Calculated properties

With r2SCAN+U+rVV10, we obtain for Cu2V2O7 [Cmcm] a bulk modulus B of 76 GPa. Experiment gives Cu2V2O7 (phase not stated) a bulk modulus of 64 GPa.
With HSE06, we obtain for BaSr2Mn2O6(SeO3) [P21] a computed E_g^dir of 3.95 eV.
Calculations on Mg2Ti3N2 [R-3m, No. 166] with r2SCAN yield a calculated density of 3.71 g cm⁻³, a formation energy ΔE_cp relative to the most competing phases of 48 meV atom⁻¹, an atomization energy per atom of 5.01 eV atom⁻¹ and a DOS at E_F of 0.32 per eV per atom.
Calculations on PbGaF7 [P21, No. 4] with r2SCAN+rVV10 yield a calculated density of 6.16 g cm⁻³, a formation energy ΔE_cp relative to the most competing phases of 30 meV atom⁻¹ and an atomization energy per atom of 3.82 eV atom⁻¹.